According to GGA-PBEsol, orthorhombic B4N3P [Amm2, no. 38] has a volume of 7.3 Å³ per atom.
According to HSE, rhombohedral Sn2NiMgO6 [R3, no. 146] has a magnetic moment of 0.20 μB per atom.
According to LDA, a sheet of Hf4ZrSe10 has an ionization energy of 5.82 eV.
At the r²SCAN+D3(BJ)-ATM level, tetragonal AlVSrS4 [P4/nbm, no. 125] shows an electron effective mass of 1.61 electron masses.
At the r²SCAN level, orthorhombic Ni5Zn [Cmmm, no. 65] (+3% uniaxial strain along [100]) shows a magnetic moment of 0.43 μB per atom.
At the HSE12 level, tetragonal Nb5Se2 [I4/mmm, no. 139] shows a density of states within about 0.2 eV of the Fermi level of 0.470 states/eV per atom.
According to TASK, tetragonal Al2CaS4 [I422, no. 97] (-0.8% uniaxial strain along [100]) (remark: doubtful) has a hole mass (harmonic mean over directions) of 1.131 m_e.
According to MEAM (force field), monoclinic PdV5 [C2/m, no. 12] (remark: doubtful: it relaxed to a cell whose proportions differ from the given one's by over 8%; without LO-TO splitting) has a highest zone-center phonon of 261 cm⁻¹.
At the MS2 level, trigonal AuPtAs2 [P-3m1, no. 164] shows a density of states within about 0.2 eV of the Fermi level of 0.449 states/eV per atom and a mean Fermi velocity of 6.106 10⁵ m/s.
At the optB88-vdW level, rhombohedral Sn7SSe4Te2 [R-3m, no. 166] (remark: doubtful: it includes the strain energy of another functional's geometry) shows a formation energy of -0.51 eV per atom.
At the GGA-PBEsol level, hexagonal SrKSb [P63/mmc, no. 194] shows an elastic Debye temperature of 212.7 K.
According to vdW-DF2, Pb3Zn3S2Te4 [P4mm] (on the lattice of Pb3Cd3S2Te4) has a reflectance at 589 nm of 57.12 %, a refractive index at 589 nm of 4.018, an extinction coefficient at 589 nm of 3.508, a refractive index at 193 nm of 1.171 and an extinction coefficient at 193 nm of 1.609.
According to r²SCAN, W5Mo [P4/mmm] has a density of states within about 0.2 eV of the Fermi level of 0.438 states/eV per atom.
According to r²SCAN+D3(BJ), C18H12N4 [P-1] (at 0.5 GPa) (remark: doubtful) has a hole mass (harmonic mean over directions) of 0.687 m_e.
According to PET-OMAD-S (machine-learned potential), tetragonal ordered Ga0.5Al0.5P0.5Sb0.5 [P-4m2, no. 115] (remark: without LO-TO splitting) has a highest zone-center phonon of 388 cm⁻¹.
According to MACE-MPA-0 (machine-learned potential), tetragonal PdCoFe14 [I4/mmm, no. 139] has a formation energy of 0.02 eV per atom.